With PBE, we obtain for defect chalcopyrite CdAl$_{2}$Te$_{4}$ a density of 4.783 g/cm^3, an average nearest-neighbour interatomic distance of 2.687 Å, an a of 6.272 Å, a c-axis lattice parameter of 11.95 Å and a mean bond length between the Al site and its 4 nearest neighbours of 2.659 Å. As measured, it has a density of 5.1 g/cm³ (defect chalcopyrite, structure assignment uncertain) and a = 6.011, c = 12.21 Å (defect chalcopyrite (uncertain), 298 K).
Calculations on hcp Pd (P63/mmc) with PBEsol yield a density of 12.06 g/cm^3, an average nearest-neighbour interatomic distance of 2.724 Å, an a of 2.724 Å, a c-axis lattice parameter of 4.563 Å and a mean bond length between the Pd site and its 12 nearest neighbours of 2.747 Å. Experiment gives Pd (cubic, Fm-3m) a density of 12 g/cm³ (293 K).
With PBE, we obtain for ZrCr$_{4}$N$_{5}$ (R-3m) a density of 6.374 g/cm^3, an average nearest-neighbour interatomic distance of 2.096 Å, an a of 3.045 Å, a c-axis lattice parameter of 35.94 Å and a mean bond length between the Cr site and its 6 nearest neighbours of 2.102 Å.
With PBEsol, we obtain for Al$_{5}$BP$_{6}$ (Cm) a density of 2.449 g/cm^3, an average nearest-neighbour interatomic distance of 2.199 Å, an a of 6.496 Å, a cell parameter along the b axis of 11.29 Å, a c-axis lattice parameter of 6.499 Å and an interaxial angle β in the conventional cell of 109.3 degrees.